r²SCAN on HSE06 geometries gives a defect pair of a La-on-Al substitution and a Ca-on-Al substitution in alpha-aluminum(III) oxide (space group R-3c, No. 167) (charge 0, spin 1/2, about C1 symmetry, nucleus: O with 3 Al at 1.86 to 1.96 Å and 1 Ca at 2.47 Å, with the most spin) a ¹⁷O quadrupolar coupling constant C_Q of -5.94 MHz and a Voronoi atomic spin population ρ of 0.429 electrons.
r²SCAN on HSE06 geometries predicts that an Os-on-Sn substitution in rutile tin(IV) oxide (space group P42/mnm, No. 136) (charge +1, spin 3/2, about D2h symmetry, nucleus: O with 1 Os at 1.96 Å and 2 Sn at 2.11 to 2.13 Å, 1.96 Å from the atom with the most spin, mean of 4 alike) has a ¹⁷O quadrupolar coupling constant C_Q of 5.88 MHz and a Voronoi atomic spin population ρ of 0.141 electrons.